- layer of Ru3Ge on the (0001) face of ruthenium (strain +2%, temperature 285 °C): our DFT code (PBE) d-band center -1.45 eV, lowest ΔE for place exchange with the second layer 1.41 eV, adsorption energy of CO -1.93 eV, C–O stretching frequency of atop CO 1992 cm-1
- Rh/Ru/Ir(111) surface strained by −0.2% and held at 50 °C: RPBE d-band center -1.79 eV, lowest ΔE for place exchange with the second layer 0.44 eV, adsorption energy of CO -1.49 eV
- stack of Pt3In on rhenium on palladium (111) at 150 °C under a strain of +0.5%: RPBE d-band center -2.73 eV, lowest ΔE for place exchange with the second layer 0.47 eV, adsorption energy of CO -0.951 eV
- layer of Pt3Ga on the (111) face of platinum (strain −2%, temperature 110 °C): VASP (RPBE) d-band center -2.03 eV, lowest ΔE for place exchange with the second layer -0.30 eV, M-CO stretch of top-site CO 505 cm-1, temperature for thermal desorption 411 K, coverage of CO 0.50 ML
- Rh(111) at 180 °C with a lattice strain of +2%: VASP (RPBE) d-band center -1.71 eV, lowest ΔE for place exchange with the second layer 0.00 eV, adsorption energy of CO -1.57 eV, C–O stretching frequency of atop CO 2031 cm-1
- Pt/Os/Rh(111) at −1% strain, 150 °C: our DFT code (PBE) d-band center -2.99 eV, lowest ΔE for place exchange with the second layer 0.16 eV, adsorption energy of CO -1.40 eV, M-CO stretch of top-site CO 507 cm-1, C–O stretching frequency of atop CO 2079 cm-1
- layer of Pd3Zn on the (111) face of iridium (strain +0.5%, temperature 240 °C): RPBE d-band center -2.25 eV, lowest ΔE for place exchange with the second layer 0.96 eV
- Pd/Ir(111) under −1% strain: RPBE d-band center -2.28 eV, lowest ΔE for place exchange with the second layer 0.79 eV, vertical distance of OH above the scaling line 0.06 eV
- Pd/Pt(111) at +1.5% strain, 180 °C: our DFT code (PBE) d-band center -1.84 eV, lowest ΔE for place exchange with the second layer -0.04 eV, adsorption energy of CO -1.88 eV, M-CO stretch of top-site CO 465 cm-1
- Rh3Ag/Ir/Ru(0001) under +2% strain: RPBE d-band center -1.62 eV, lowest ΔE for place exchange with the second layer 0.41 eV, vertical distance of OH above the scaling line 0.02 eV
- Pd3Rh/Pt(111) at −1.5% strain: our DFT code (PBE) d-band center -2.00 eV
- stack of Cu3Rh on rhodium on iridium (111) at 250 °C under a strain of +1%: RPBE d-band center -1.97 eV, lowest ΔE for place exchange with the second layer 0.59 eV, adsorption energy of CO -1.84 eV
- Rh3Ge/Rh(111) at −2% strain, 220 °C: our DFT code (PBE) d-band center -1.96 eV, lowest ΔE for place exchange with the second layer 0.45 eV, adsorption energy of CO -1.75 eV, C–O stretching frequency of atop CO 2033 cm-1, coverage of CO 0.50 ML
- layer of Ag3Pd on the (111) face of silver (strain −1%, temperature 30 °C): RPBE d-band center -3.77 eV, lowest ΔE for place exchange with the second layer -0.22 eV, adsorption energy of CO -0.929 eV
- Au/Ag(111) under +1% strain: our DFT code (PBE) d-band center -3.41 eV, lowest ΔE for place exchange with the second layer -0.02 eV, vertical distance of OH above the scaling line 0.12 eV, η(ORR) 0.711 V
- Pt(111) at 150 °C with a lattice strain of −2%: our DFT code (PBE) d-band center -2.34 eV, lowest ΔE for place exchange with the second layer 0.00 eV, M-CO stretch of top-site CO 509 cm-1, temperature for thermal desorption 471 K, coverage of CO 0.68 ML
- Pt/Co/Ir(111) surface strained by −2% and held at 200 °C: RPBE d-band center -2.73 eV, lowest ΔE for place exchange with the second layer 0.65 eV
- Pd overlayer on Rh/Ir(111): VASP (RPBE) d-band center -1.92 eV, lowest ΔE for place exchange with the second layer 0.49 eV, vertical distance of OH above the scaling line 0.09 eV, η(ORR) 0.659 V
- Pt3Rh/Rh(111) at +2% strain: our DFT code (PBE) d-band center -2.55 eV, lowest ΔE for place exchange with the second layer 0.31 eV, vertical distance of OH above the scaling line 0.06 eV, η(ORR) 0.895 V, HER overpotential 0.19 V
- Pt/Rh(111) at +2% strain: RPBE d-band center -2.38 eV, lowest ΔE for place exchange with the second layer 0.40 eV, vertical distance of OH above the scaling line 0.17 eV
- Pd3Cu/Rh/Ir(111) at +2% strain: VASP (RPBE) d-band center -1.78 eV
- Rh3Ag/Ir(111): VASP (RPBE) d-band center -1.64 eV, lowest ΔE for place exchange with the second layer 0.20 eV, η(ORR) 1.27 V, HER overpotential 0.29 V, dissolution potential U_diss 0.62 V
- layer of Ir3Au on the (111) face of iridium (strain +2%, temperature 250 °C): our DFT code (PBE) d-band center -2.11 eV, lowest ΔE for place exchange with the second layer 1.03 eV, adsorption energy of CO -1.98 eV, M-CO stretch of top-site CO 510 cm-1, C–O stretching frequency of atop CO 2038 cm-1
- Ir(111) at 400 °C with a lattice strain of −2%: our DFT code (PBE) d-band center -2.46 eV, lowest ΔE for place exchange with the second layer 0.00 eV, C–O stretching frequency of atop CO 2053 cm-1, coverage of CO 0.25 ML